Co3Ni3Cu4 in P3m1, Ir substituting for Co (next to 9 Co and 3 Cu), 11.1% Ir by DFT-PBEsol => near-Fermi-level density of states (DOS, window half-width ≈ 0.4 eV) 0.894 states/eV per atom, spin polarisation near the Fermi level -37.12 %, total magnetization of the cell 16.67 μB, highest spin magnetic moment among all atomic sites 1.718 μB
HfZr$_{2}$N$_{3}$ in P$\bar{6}$m2, neutral missing hafnium atom (VHf), 48-atom cell, from the pure elements by PET-OMAD-S (machine-learned potential) => ΔE$_{f}$ 4.99 eV